| formula | symmetry | system | theory | remark | result | expt. |
|---|---|---|---|---|---|---|
| PbSiSb2 | No. 160 | - | PBE+D3(BJ) | - | density of states at the Fermi level 0.282 states/eV per atom | - |
| SnGe | No. 194 | - | r²SCAN | - | density of states at the Fermi level 0.499 states/eV per atom | - |
| InS | No. 194 | starting model isostructural with NiAs | r²SCAN+rVV10 | - | density of states at the Fermi level 0.311 states/eV per atom; mean Fermi velocity 7.525 10⁵ m/s; energy relative to the P63/mmc structure 184.3 meV/atom | - |
| simple cubic Sb | - | under 0.5 GPa | RPBE | - | density of states at the Fermi level 0.491 states/eV per atom; mean Fermi velocity 16.02 10⁵ m/s; shear modulus (Hill average) 24.68 GPa; Young's modulus (Hill average) 64.44 GPa; elastic constant C11 138.5 GPa; elastic constant C12 13.64 GPa | Sb (R-3m) at ambient pressure: Young's modulus 77.5 GPa; Sb (trigonal, R-3m) at ambient pressure: shear modulus 20 GPa |
| Ba2HfNbO6 | No. 123 | - | GGA-PBE | - | density of states at the Fermi level 0.267 states/eV per atom | - |
| cubic CaRuO3 | Pm-3m | - | GGA-PBE | - | density of states at the Fermi level 0.389 states/eV per atom; spin polarisation near the Fermi level -8.79 %; largest spin moment on one atom 1.388 μB | - |
| LuAuSn | No. 186 | - | GGA-PBEsol | - | density of states at the Fermi level 0.135 states/eV per atom | - |
| Si2CGe | No. 160 | under uniaxial strain of +3% in the [0001] direction, other dimensions fixed | LDA | - | density of states at the Fermi level 0.217 states/eV per atom; mean Fermi velocity 8.328 10⁵ m/s; energy relative to the unstrained cell 11.31 meV/atom; uniaxial stress, positive in tension 8.323 GPa | - |
| ZnCuO2 | No. 123 | - | PW91 | - | density of states at the Fermi level 0.365 states/eV per atom; mean Fermi velocity 4.677 10⁵ m/s | - |
| PtNi3Al4 | No. 123 | (001) biaxial strain, ε = +0.8% | revPBE | - | density of states at the Fermi level 0.422 states/eV per atom | - |
| AlVRe2 | No. 216 | under uniaxial strain of +1.5% in the [001] direction | GGA-PBE | - | density of states at the Fermi level 0.922 states/eV per atom; mean Fermi velocity 3.753 10⁵ m/s | - |
| HfZrN | No. 65 | under 16 GPa | GGA-PBEsol | - | density of states at the Fermi level 0.469 states/eV per atom | - |
| B1 ZrN | - | - | GGA-PBE | - | density of states at the Fermi level 0.346 states/eV per atom; mean Fermi velocity 10.00 10⁵ m/s | - |
| GaAlNSb | No. 156 | - | r²SCAN | - | density of states at the Fermi level 0.314 states/eV per atom | - |
| NiWNb2Mo4 | No. 123 | (001) biaxial strain, ε = +1.5% | GGA-PBEsol | - | density of states at the Fermi level 1.263 states/eV per atom | - |
| LaYPt4Ga4 | No. 99 | (001)-plane biaxial strain: +2%, cell clamped out of plane | GGA-PBEsol | doubtful | density of states at the Fermi level 0.696 states/eV per atom | - |